Q: What does r2SCAN molecular dynamics give for one impact of a neutral 25 eV Kr atom on a-SiO$_{2}$ with 1.4 free OH/nm² (0 K slab, normal-incidence trajectory whose line lies 0.34 Å from O 0.6 Å under the top and 1.46 Å from Si 1.2 Å under the top) (remark: the total energy wasn't well conserved; one trajectory, not a mean; a learned potential made the glass)?
A: The max. recoil KE of any O slab atom is 6.68 eV, the max. recoil KE of any Si slab atom is 1.65 eV and the max. recoil KE of any H slab atom is 0.30 eV.